{"formula": "Ca10AlTi8TaSi10O50", "sg": "P-1", "xc": "HSE06 hybrid DFT", "theoretical electronic band gap [eV]": 4.54}
{"formula": "Na3Sc2IrO6", "sg": "C2/m", "xc": "r2SCAN meta-GGA", "effective electron mass at 18° to the a* axis [m_e]": 2.0, "me*[010] [m_e]": 3.8, "me* at 18° from c [m_e]": 4.0}
{"formula": "Sr2Pd4AgSb3", "sg": "P-4m2", "xc": "r2SCAN meta-GGA", "bare plasma frequency ωpl [eV]": 4.23, "rms Fermi velocity ⟨v_F²⟩^(1/2) [×10⁵ m/s]": 5.95, "ρ0 × λ [×10⁻¹⁶ Ω m²]": 17.1, "lowest plasma frequency ωp [eV]": 3.48, "largest principal value of ωp [eV]": 4.56, "product of bulk resistivity and mean free path (ρ0λ) along the optimal axis [×10⁻¹⁶ Ω m²]": 14.5}
{"formula": "C14H21NO", "sg": "P21", "xc": "r2SCAN+rVV10", "energy above the ground-state hull [meV per atom]": 133, "cohesive energy [eV/atom]": 4.58, "mass density [g/cm^3]": 1.27}
{"formula": "BaAg2GaAl", "sg": "Imm2", "xc": "r2SCAN meta-GGA", "optical absorption per unit volume of a small spherical particle in water between 400 and 700 nm [μm²/μm³]": 21, "optical absorption per unit volume of a small spherical particle in water between 700 and 1350 nm [μm²/μm³]": 4.5}
{"formula": "CaPtH3", "sg": "C2/c", "xc": "r2SCAN meta-GGA", "m*_DOS (electrons) [m_e]": 0.47, "conduction band effective density of states Nc at 300 K [cm⁻³]": 8.1e+18, "gap to the next-higher conduction band [eV]": 0.24, "mh* [m_e]": 0.90, "effective hole mass for density of states calculations [m_e]": 1.5, "effective valence band density of states (300 K) [cm⁻³]": 4.5e+19}
{"formula": "Dy3Si2O6Cl5", "sg": "C2/m", "xc": "r2SCAN meta-GGA", "effective mass of electrons [m_e]": 1.60}
{"formula": "calcium arsenate", "sg": "R-3m", "xc": "r2SCAN meta-GGA", "nearest-neighbour bond length d(As–O) [angstrom]": 1.67, "nearest-neighbour bond length d(Ca–O) [angstrom]": 2.21}